Computed values

- zincblende cadmium monosulfide: an optimally tuned hybrid (PBE-based, with a spin-orbit correction) calculated energy difference ΔE_g between the smallest direct and fundamental band gaps using the optimally tuned (OT) hybrid 0.00 eV